Calculated properties

rhombohedral CdInAsS (space group R3m), neutral Cd monovacancy, Cd-rich chemical potentials by r²SCAN+rVV10 => energy of formation 2.93 eV
Hf5Te4 (space group I4/m), (310) surface, ending in Te (out of HfTe) over Hf, Te, Hf (out of HfTe) and Hf by DFT (r2SCAN) => WF 3.39 eV